Simulation summary

As7Te2Zn12 in P1, triclinic by r²SCAN -> shear modulus G 25 GPa, elastic modulus (E) 66 GPa
beta-niobium subnitride by r²SCAN -> shear modulus G 135 GPa, elastic modulus (E) 348 GPa
Ba2O12Re2W in C2/c, monoclinic by r²SCAN -> shear modulus G 15 GPa, elastic modulus (E) 38 GPa
Ga4In2Ni2Pt in P-3m1, trigonal by r²SCAN -> shear modulus G 37 GPa, elastic modulus (E) 99 GPa
GeP4SiZn2 in I-4, tetragonal by r²SCAN -> shear modulus G 57 GPa, elastic modulus (E) 142 GPa
dysprosium oxide fluoride in P4/nmm, tetragonal by r²SCAN -> shear modulus G 60 GPa, elastic modulus (E) 159 GPa
La23CmCu24Bi32 in I-4, tetragonal by r2SCAN+rVV10 -> shear modulus G 47 GPa, elastic modulus (E) 116 GPa
Bi12HfO24RuY2 in R-3, rhombohedral by r²SCAN -> shear modulus G 28 GPa, elastic modulus (E) 74 GPa
SrAl2C2 in P-3m1 by r²SCAN -> shear modulus G 108 GPa, elastic modulus (E) 250 GPa
GeMn6Si in P4/mmm, tetragonal by r²SCAN -> shear modulus G 93 GPa, elastic modulus (E) 228 GPa
magnesium fluoroborate in P-3m1, trigonal by r2SCAN+rVV10 -> shear modulus G 27 GPa, elastic modulus (E) 64 GPa
KNb13O33 in Pmmm, orthorhombic by GGA-PBEsol -> shear modulus G 30 GPa, elastic modulus (E) 79 GPa
CsAg2CdAlS4 in P2/c by r2SCAN+rVV10 -> shear modulus G 7 GPa, elastic modulus (E) 18 GPa
As2Cs3Y in Ibam, orthorhombic by r²SCAN -> shear modulus G 7 GPa, elastic modulus (E) 18 GPa
ORuZr6 in P-1, triclinic by r²SCAN -> shear modulus G 65 GPa, elastic modulus (E) 167 GPa
Zr in Cmcm by r²SCAN -> shear modulus G 39 GPa, elastic modulus (E) 104 GPa [measured: Zr (hcp, P63/mmc): shear modulus = 34.5 GPa, Young's modulus = 96 GPa]
Gd4Hf2NiO12 in P-1, triclinic by r²SCAN -> shear modulus G 80 GPa, elastic modulus (E) 209 GPa
Hf2N2Zr in R-3m, rhombohedral by r²SCAN -> shear modulus G 143 GPa, elastic modulus (E) 352 GPa
AlCHf3 in Pm-3m, cubic by r²SCAN -> shear modulus G 80 GPa, elastic modulus (E) 206 GPa
RbLa2O2 in I4/mmm by r2SCAN+rVV10 -> shear modulus G 10 GPa, elastic modulus (E) 27 GPa
C11KO8Ta3Ti13 in P3m1, trigonal by r²SCAN -> shear modulus G 47 GPa, elastic modulus (E) 120 GPa
B4HfPbTa3 in Immm, orthorhombic by r²SCAN -> shear modulus G 77 GPa, elastic modulus (E) 198 GPa
O6TaTi2 in P42/mnm, tetragonal by r²SCAN -> shear modulus G 111 GPa, elastic modulus (E) 288 GPa
Mg3NiO48P16V4 in P2, monoclinic by r2SCAN+U -> shear modulus G 45 GPa, elastic modulus (E) 112 GPa